First-principles data

Within a collision-limit estimate on ωB97M-V//PBE0-D3(BJ), the gas-phase reaction Al(nacnac)3 → Al(nacnac)2 + nacnac (nacnac: N,N'-dimethyl-2,4-pentanediiminato) (remark: not checked against measurements; the program warned about an electronic state) is found to have a log10 of an upper bound on the high-pressure rate constant in s⁻¹ (200 °C) of -16.0, a log10 of an upper bound on the high-pressure rate constant in s⁻¹ (300 °C) of -9.2 and a log10 of an upper bound on the high-pressure rate constant in s⁻¹ (400 °C) of -4.4.
Within a collision-limit estimate on ωB97M-V//PBE0-D3(BJ), the gas-phase reaction Ru(thd)3 → Ru(thd)2 + thd (thd: 2,2,6,6-tetramethyl-3,5-heptanedionato) (remark: not checked against measurements) is found to have a log10 of an upper bound on the high-pressure rate constant in s⁻¹ (200 °C) of -15.7, a log10 of an upper bound on the high-pressure rate constant in s⁻¹ (300 °C) of -9.0 and a log10 of an upper bound on the high-pressure rate constant in s⁻¹ (400 °C) of -4.3.
the gas-phase reaction WCl4(NH2)2 → WCl3(NH2)2 + Cl was studied in a collision-limit estimate on PBE0-D3(BJ) (remark: not checked against measurements), where its log10 of an upper bound on the high-pressure rate constant in s⁻¹ (200 °C) equals -5.5, its log10 of an upper bound on the high-pressure rate constant in s⁻¹ (300 °C) equals -1.4 and its log10 of an upper bound on the high-pressure rate constant in s⁻¹ (400 °C) equals 1.4.
the gas-phase reaction InBr3(SMe2) → InBr3 + Me2S was studied in a collision-limit estimate on PBE0-D3(BJ) (remark: not checked against measurements), where its log10 of an upper bound on the high-pressure rate constant in s⁻¹ (200 °C) equals 6.2, its log10 of an upper bound on the high-pressure rate constant in s⁻¹ (300 °C) equals 8.3 and its log10 of an upper bound on the high-pressure rate constant in s⁻¹ (400 °C) equals 9.8.
Within a collision-limit estimate on ωB97M(2)//PBE0-D3(BJ), the gas-phase reaction PMe2(tBu) → PMe2 + tBu (remark: not checked against measurements) is found to have a log10 of an upper bound on the high-pressure rate constant in s⁻¹ (200 °C) of -11.1, a log10 of an upper bound on the high-pressure rate constant in s⁻¹ (300 °C) of -5.6 and a log10 of an upper bound on the high-pressure rate constant in s⁻¹ (400 °C) of -1.8.
Within a collision-limit estimate on ωB97M-V//PBE0-D3(BJ), the gas-phase reaction Ti(MeCp)(OH)3 → Ti(MeCp)(OH)2 + OH (remark: not checked against measurements) is found to have a log10 of an upper bound on the high-pressure rate constant in s⁻¹ (200 °C) of -23.8, a log10 of an upper bound on the high-pressure rate constant in s⁻¹ (300 °C) of -16.5 and a log10 of an upper bound on the high-pressure rate constant in s⁻¹ (400 °C) of -11.4.
the gas-phase reaction CI → C + I was studied in a collision-limit estimate on ωB97M(2)//PBE0-D3(BJ) (remark: not checked against measurements), where its log10 of an upper bound on the high-pressure rate constant in s⁻¹ (200 °C) equals -13.0, its log10 of an upper bound on the high-pressure rate constant in s⁻¹ (300 °C) equals -8.1 and its log10 of an upper bound on the high-pressure rate constant in s⁻¹ (400 °C) equals -4.7.
Within a collision-limit estimate on PBE0-D3(BJ), the gas-phase reaction WOF4(SMe2) → WOF4 + Me2S (remark: not checked against measurements) is found to have a log10 of an upper bound on the high-pressure rate constant in s⁻¹ (200 °C) of 9.5, a log10 of an upper bound on the high-pressure rate constant in s⁻¹ (300 °C) of 11.0 and a log10 of an upper bound on the high-pressure rate constant in s⁻¹ (400 °C) of 12.0.
the gas-phase reaction LaCp3(NH3) → LaCp3 + NH3 was studied in a collision-limit estimate on r2SCAN-D4//PBE0-D3(BJ) (remark: not checked against measurements), where its log10 of an upper bound on the high-pressure rate constant in s⁻¹ (200 °C) equals 8.5, its log10 of an upper bound on the high-pressure rate constant in s⁻¹ (300 °C) equals 9.9 and its log10 of an upper bound on the high-pressure rate constant in s⁻¹ (400 °C) equals 10.9.
Within a collision-limit estimate on r2SCAN-D4//PBE0-D3(BJ), the gas-phase reaction W(NtBu)2(OtBu)2 → W(NtBu)2(OtBu) + OtBu (remark: not checked against measurements) is found to have a log10 of an upper bound on the high-pressure rate constant in s⁻¹ (200 °C) of -25.0, a log10 of an upper bound on the high-pressure rate constant in s⁻¹ (300 °C) of -16.8 and a log10 of an upper bound on the high-pressure rate constant in s⁻¹ (400 °C) of -11.0.
Within a collision-limit estimate on ωB97M(2)//PBE0-D3(BJ), the gas-phase reaction BH3(AsH3) → BH3 + AsH3 (remark: not checked against measurements) is found to have a log10 of an upper bound on the high-pressure rate constant in s⁻¹ (200 °C) of 10.0, a log10 of an upper bound on the high-pressure rate constant in s⁻¹ (300 °C) of 11.2 and a log10 of an upper bound on the high-pressure rate constant in s⁻¹ (400 °C) of 12.0.
Within a collision-limit estimate on ωB97M(2)//PBE0-D3(BJ), the gas-phase reaction WOF4 → WOF3 + F (remark: not checked against measurements) is found to have a log10 of an upper bound on the high-pressure rate constant in s⁻¹ (200 °C) of -40.7, a log10 of an upper bound on the high-pressure rate constant in s⁻¹ (300 °C) of -30.4 and a log10 of an upper bound on the high-pressure rate constant in s⁻¹ (400 °C) of -23.2.
the gas-phase reaction SiMe3 → SiMe2 + Me was studied in a collision-limit estimate on CCSD(T)//PBE0-D3(BJ) (remark: not checked against measurements), where its log10 of an upper bound on the high-pressure rate constant in s⁻¹ (200 °C) equals -10.3, its log10 of an upper bound on the high-pressure rate constant in s⁻¹ (300 °C) equals -5.3 and its log10 of an upper bound on the high-pressure rate constant in s⁻¹ (400 °C) equals -1.9.
the gas-phase reaction Cr(vtms)(CO)5 → Cr(vtms)(CO)4 + CO (vtms: vinyltrimethylsilane) was studied in a collision-limit estimate on ωB97M-V//PBE0-D3(BJ) (remark: not checked against measurements), where its log10 of an upper bound on the high-pressure rate constant in s⁻¹ (200 °C) equals 5.2, its log10 of an upper bound on the high-pressure rate constant in s⁻¹ (300 °C) equals 7.4 and its log10 of an upper bound on the high-pressure rate constant in s⁻¹ (400 °C) equals 8.9.
Within a collision-limit estimate on CCSD(T)//PBE0-D3(BJ), the gas-phase reaction PH2(OiPr) → PH2 + OiPr (remark: not checked against measurements) is found to have a log10 of an upper bound on the high-pressure rate constant in s⁻¹ (200 °C) of -18.4, a log10 of an upper bound on the high-pressure rate constant in s⁻¹ (300 °C) of -12.0 and a log10 of an upper bound on the high-pressure rate constant in s⁻¹ (400 °C) of -7.4.
Within a collision-limit estimate on ωB97M(2)//PBE0-D3(BJ), the gas-phase reaction ZrCl3(hfac) → ZrCl3 + hfac (hfac: hexafluoroacetylacetonato) (remark: not checked against measurements) is found to have a log10 of an upper bound on the high-pressure rate constant in s⁻¹ (200 °C) of -34.0, a log10 of an upper bound on the high-pressure rate constant in s⁻¹ (300 °C) of -24.4 and a log10 of an upper bound on the high-pressure rate constant in s⁻¹ (400 °C) of -17.7.